We ran r2SCAN+rVV10 on the reaction Si-Si + H2O → Si-OH + H-Si of one molecule with one Si-Si bond in a-Si:H with 10 at.% H (H12Si108 model) (at one 2.45 Å bond picked for a low transition state, with the attacked Si bonded to 1 H and 3 Si, and the leaving Si to 4 Si at angles of 109°, 119° and 122° to the bond, in the product) (remark: a learned potential made the glass) and found that its distance from the attacked Si to the leaving Si is 3.99 Å, its distance from the attacked Si to the molecule's O is 1.67 Å, its distance from the molecule's O to the transferred H is 4.27 Å and its distance from the leaving Si to the transferred H is 1.49 Å. We ran r2SCAN+rVV10 on the reaction Si-Si + HF → Si-F + H-Si of one molecule with one Si-Si bond in amorphous SiOₓ with x = 1.75 (modelled as Si40O70) (at one 2.29 Å bond picked for a low transition state, with the attacked Si bonded to 3 O and 1 Si, and the leaving Si to 3 O and 1 Si at angles of 100°, 109° and 120° to the bond, in the product) (remark: the glass is a bond-switching model) and found that its distance from the attacked Si to the leaving Si is 3.59 Å, its distance from the attacked Si to the molecule's F is 1.59 Å, its distance from the molecule's F to the transferred H is 4.06 Å and its distance from the leaving Si to the transferred H is 1.44 Å. We ran r2SCAN+rVV10 on the reaction Si-Si + H2O → Si-OH + H-Si of one molecule with one Si-Si bond in silicon-rich hydrogenated amorphous silicon nitride (SiN:H) with 13% H (modelled as Si52N56H16) (at one 2.26 Å bond picked for a low transition state, with the attacked Si bonded to 3 N and 1 Si, and the leaving Si to 3 N and 1 Si at angles of 96°, 109° and 122° to the bond, in the product) (remark: the glass is a bond-switching model) and found that its distance from the attacked Si to the leaving Si is 3.26 Å, its distance from the attacked Si to the molecule's O is 1.64 Å, its distance from the molecule's O to the transferred H is 3.50 Å and its distance from the leaving Si to the transferred H is 1.41 Å. When the reaction Si-Si + HCl → Si-Cl + H-Si of one molecule with one Si-Si bond in hydrogenated amorphous silicon carbide (a-SiC:H, 42 at.% H, Si40C44H60 cell) (at one 2.4 Å bond picked for a low transition state, with the attacked Si bonded to 3 C and 1 Si, and the leaving Si to 3 C and 1 Si at angles of 96°, 101° and 118° to the bond, with the molecule beside it, before it reacts) is calculated with r2SCAN+rVV10 (remark: the glass is a bond-switching model), the distance from the attacked Si to the leaving Si is 2.40 Å, the distance from the attacked Si to the molecule's Cl is 4.32 Å, the distance from the molecule's Cl to the transferred H is 1.31 Å and the distance from the leaving Si to the transferred H is 4.57 Å. When the reaction Si-Si + HF → Si-F + H-Si of one molecule with one Si-Si bond in amorphous SiOₓ with x = 1.5 (modelled as Si44O66) (at one 2.33 Å bond picked for a low transition state, with the attacked Si bonded to 2 O and 2 Si, and the leaving Si to 2 O and 2 Si at angles of 101°, 111° and 122° to the bond, with the molecule beside it, before it reacts) is calculated with r2SCAN+rVV10 (remark: the glass is a bond-switching model), the distance from the attacked Si to the leaving Si is 2.34 Å, the distance from the attacked Si to the molecule's F is 3.41 Å, the distance from the molecule's F to the transferred H is 0.95 Å and the distance from the leaving Si to the transferred H is 2.61 Å.